Simulation summary

LAK on r²SCAN geometries run on In-Ga-Zn oxide (amorphous, 3:1:1 metal atomic ratio), O atom (of those within 4 Å) whose 1s level changes most at an O vacancy holding two H (charge 0) (remark: such values missed their lab check; a learned potential made the glass; some sites aren't minima in HSE06; some sites include a lasting rearrangement of the glass) finished: average absolute ¹⁷O quadrupole coupling constant C_Q for 8 sites = 3.45 MHz, ¹⁷O NMR quadrupolar coupling magnitude abs(C_Q), lowest of 8 sites = 2.19 MHz, 8-site maximum of the magnitude of C_Q = eQV_zz/h for O-17 = 5.36 MHz, site-to-site variation in the absolute ¹⁷O quadrupole coupling constant C_Q (1σ, 8 sites) = 1.13 MHz
HSE06 on r²SCAN geometries run on In-Ga-Zn oxide (amorphous, 10:1:1 metal atomic ratio), O atom (of those within 4 Å) whose 1s level changes most at interstitial H (charge -1) (remark: such values missed their lab check; a learned potential made the glass; some sites aren't minima in HSE06; some sites include a lasting rearrangement of the glass; most sites probably have a lower form) finished: average absolute ¹⁷O quadrupole coupling constant C_Q for 28 sites = 3.57 MHz, ¹⁷O NMR quadrupolar coupling magnitude abs(C_Q), lowest of 28 sites = 0.86 MHz, 28-site maximum of the magnitude of C_Q = eQV_zz/h for O-17 = 5.90 MHz, site-to-site variation in the absolute ¹⁷O quadrupole coupling constant C_Q (1σ, 28 sites) = 1.49 MHz, mean abs(C_Q) of ¹⁷O over 10 sites coordinated by 3 In = 4.54 MHz, 6-site mean of the magnitude of C_Q = eQV_zz/h for O-17 bound to 3 In and 1 Ga = 2.84 MHz
HSE06 on r²SCAN geometries run on amorphous In-Zn oxide (In:Zn = 1:2), hydroxyl's O at interstitial H (charge -1; with two electrons trapped on metals) (remark: such values missed their lab check; a learned potential made the glass; most sites may ionize in a larger cell; most sites include a lasting rearrangement of the glass; most sites are probably less stable than at charge +1) finished: 8-site mean of the magnitude of C_Q = eQV_zz/h for O-17 bound to 1 In and 2 Zn = 5.53 MHz, mean abs(C_Q) of ¹⁷O over 3 sites coordinated by 2 Zn = 5.61 MHz, mean abs(C_Q) of ¹⁷O over 7 sites coordinated by 3 Zn = 5.86 MHz
r²SCAN run on amorphous In-Ga-Zn oxide (In:Ga:Zn = 2:1:1), O atom (of those within 4 Å) whose 1s level changes most at an O vacancy holding one H (charge -1; with two electrons trapped on metals) (remark: such values missed their lab check; a learned potential made the glass; most sites may ionize in a larger cell; some sites aren't minima in HSE06; some sites include a lasting rearrangement of the glass; most sites are probably less stable than at charge +1) finished: average absolute ¹⁷O quadrupole coupling constant C_Q for 34 sites = 4.00 MHz, ¹⁷O NMR quadrupolar coupling magnitude abs(C_Q), lowest of 34 sites = 1.06 MHz, 34-site maximum of the magnitude of C_Q = eQV_zz/h for O-17 = 6.13 MHz, site-to-site variation in the absolute ¹⁷O quadrupole coupling constant C_Q (1σ, 34 sites) = 1.29 MHz, 6-site mean of the magnitude of C_Q = eQV_zz/h for O-17 bound to 2 In and 1 Ga = 4.92 MHz, 3-site mean of the magnitude of C_Q = eQV_zz/h for O-17 bound to 2 In and 1 Zn = 4.74 MHz
HSE06 on r²SCAN geometries run on In-Ga-Zn oxide (amorphous, 4:1:1 metal atomic ratio), O atom (of those within 4 Å) whose 1s level changes most at an O vacancy (charge +2) (remark: such values missed their lab check; a learned potential made the glass; some sites include a lasting rearrangement of the glass) finished: mean abs(C_Q) of ¹⁷O over 5 sites coordinated by 3 In = 5.41 MHz, mean abs(C_Q) of ¹⁷O over 6 sites coordinated by 4 In = 2.22 MHz, ⟨abs(C_Q)⟩ of ¹⁷O over 4 sites bonded to 1 In, 1 Ga and 1 Zn = 5.19 MHz
LAK on r²SCAN geometries run on amorphous In-Ga oxide (In:Ga = 1:2), hydroxyl's O at interstitial H (charge -1; with two electrons trapped on metals) (remark: such values missed their lab check; a learned potential made the glass; some sites may ionize in a larger cell; some sites aren't minima in HSE06; most sites include a lasting rearrangement of the glass; most sites are probably less stable than at charge +1) finished: 4-site mean of the magnitude of C_Q = eQV_zz/h for O-17 bound to 2 In and 1 Ga = 5.22 MHz, 11-site mean of the magnitude of C_Q = eQV_zz/h for O-17 bound to 1 In and 1 Ga = 6.29 MHz, 7-site mean of the magnitude of C_Q = eQV_zz/h for O-17 bound to 1 In and 2 Ga = 4.74 MHz